{"compound": "Ru3AuAl4", "space_group": "Pmmm", "system": "Si substituting for Al (next to 6 Al and 8 Ru), 1 in 16", "method": "HSE", "DOS within ~0.4 eV of EF [states/eV per atom]": 0.135}
{"compound": "Ti2ZrMoSe8", "system": "sheet", "method": "r²SCAN", "vacuum work function [eV]": 5.59}